Computed values

When the reaction AlH(CH3)2* + Ti(CH3)Cl3* → AlH(CH3)2Cl* + Ti(CH3)Cl2* on the Al-terminated Al3Ti(110) surface is calculated with harmonic transition-state theory on RPBE//rev-vdW-DF2, the log10 of the forward rate constant in s⁻¹ (200 °C, per site at unit coverages) is 6.7, the log10 of the forward rate constant in s⁻¹ (300 °C, per site at unit coverages) is 7.8, the log10 of the forward rate constant in s⁻¹ (400 °C, per site at unit coverages) is 8.7 and the log10 of the backward rate constant in s⁻¹ (300 °C, per site at unit coverages) is 9.8.
We ran HSE06 on Ni at an interstitial site in α-Al2O3 (#167) (spin magnetic moments of 2 and 1 μB in charge states +2 and +1, respectively) and found that its transition level above valence band (+2/+1) is 4.48 eV and its transition level below conduction band (+2/+1) is 3.63 eV.